Calculated properties

## MoN (P63/mmc), Nb substituting for Mo (site 1 of 2), under -0.8% of biaxial strain in the (0001) plane, 1 in 16
PBEsol results
substitution energy: -1.6 eV

## trigonal AlGa3N2P2 (P3m1), S at the N position (S_N) (next to 3 Al and 1 Ga), 1 in 8
MACE-MPA-0 (machine-learned potential) results
substitution energy: -0.2 eV

## trigonal Al5BN4P2 (P3m1), S at the P position (S_P) (3-fold site), 1 in 8
SevenNet-0 (machine-learned potential) results
substitution energy: 0.0 eV

## tetragonal CoSi2 (cobalt disilicide) (I4/mmm), Al at the Si position (Al_Si), under -1.2% of biaxial strain in the (001) plane, 1 in 16
PBE results
substitution energy: 0.2 eV

## orthorhombic Sn2S3Se (Imm2), Sb at the S position (Sb_S) (site 2 of 3), 1 in 12
r²SCAN results
substitution energy: 2.0 eV

## trigonal ZrSiC2 (P3m1), Bi at the Si position (Bi_Si) (site 3 of 3), 1 in 9
PBE results
substitution energy: 3.0 eV

## orthorhombic AlGa (Aem2), Pb at the Ga position (Pb_Ga), 1 in 16
PBE results
substitution energy: 0.6 eV

## hexagonal Al3Lu (P6_3/mmc), Pb at the Al position (Pb_Al), 1 in 18
PBEsol results
substitution energy: 1.0 eV

## orthorhombic AlNbO4 (aluminium niobate) (Pbcn), Hg at the Al position (Hg_Al), 1 in 8
r²SCAN+rVV10 results
substitution energy: 10.1 eV

## Zn3Al2S6 (R3), Cl substituting for S (site 3 of 4), 1 in 18
MACE-MPA-0 (machine-learned potential) results
substitution energy: 0.0 eV

## AlGa3P4 (P-42m), C substituting for P, under +2.4% of biaxial strain in the (001) plane, 1 in 16
PET-OMAD-S (machine-learned potential) results
substitution energy: 2.6 eV

## tetragonal InSc2YN4 (I-4m2), Sn at the In position (Sn_In), under -0.75% of biaxial strain in the (001) plane, 1 in 5
PBEsol results
substitution energy: 0.6 eV